Calculated properties

When a neutral N vacancy in CaGeN2 (I-42d) is calculated with DFT (r2SCAN), the change of the net moment by a vacancy is 1 μB.